Computed values

With HSE06 hybrid DFT, we obtain for As1 Au2 Cu1 O4 in P1 a computed E_gap of 1.5 eV. With r2SCAN meta-GGA, we obtain for N2 Nb2 Zr1 in R-3m a modulus of rigidity (G) of 75 GPa and a Young's modulus of elasticity of 205 GPa. Calculations on the (001) surface of MgHgCd2Se4 in I-42m with r2SCAN meta-GGA yield a surface formation energy of 0.5 J/m2. Calculations on Na2CN2 in I4/mmm with r2SCAN meta-GGA yield a cell volume per atom of 17 Å³/atom.